compound, system, method, remark, Arrhenius E_des for intact molecular desorption at 250 °C [eV], log10 of the molecular desorption rate constant in s⁻¹ at 150 °C, log10 of the molecular desorption rate constant in s⁻¹ at 250 °C
"methylated amorphous SiO2 (a model of SiOCH), with 2.8 Si-CH3 and 1.4 OH per nm²", "tetrakis(dimethylamido)zirconium adsorbed, 1.45 nm² cell", transition-state theory on HSE06-D3(BJ)//r2SCAN+rVV10, not checked against measurements; one patch of a glass that a learned potential made; the slab may have a lower form, 1.11, 9.0, 11.5